Calculated properties

According to PET-OMat-S (machine-learned potential), Fe4CoPt3 (I4/mmm) (+1.2% biaxial strain in the (001) plane) has an average volume per atom of 13 Å³ per atom.